First-principles data

Compound, Space group, Method, Result
NbCoRhZn, F-43m, r2SCAN+SOC, "orbital moments (spins along a, Rh) 0.008 μB; orbital moments (spins along c, Rh) 0.008 μB"
MnO(SeO₄), C2/c, r2SCAN+SOC, "orbital moments (spins along [301], Mn) -0.014 μB; orbital moments (spins along b, Mn) -0.016 μB"